DFT results

Crystal & Case & Functional & Remark & log10 of the forward rate constant in s⁻¹ at 200 °C & log10 of the forward rate constant in s⁻¹ at 300 °C & log10 of the forward rate constant in s⁻¹ at 400 °C \\
\hline
the reaction Ir(acac)(CO)2* → Ir(acac)(CO)* + CO* on Ir(211) precovered with 7.7 CO per nm² & 1.82 nm² cell, acac: acetylacetonate & harmonic transition-state theory on rev-vdW-DF2 & this method missed its lab check on clean surfaces' barriers; an adsorbed state may be short-lived; it may split as it lands; may be too fast, as any rise to the separated fragments isn't counted & 11.9 & 12.1 & 12.3 \\
HF* → F* + H* on F-precovered Ru(0001) (11.8 F atoms/nm²) & lateral cell area: 1.02 nm² & harmonic transition-state theory on rev-vdW-DF2 & this method missed its lab check on clean surfaces' barriers; an adsorbed state may be short-lived & -4.0 & -0.9 & 1.2 \\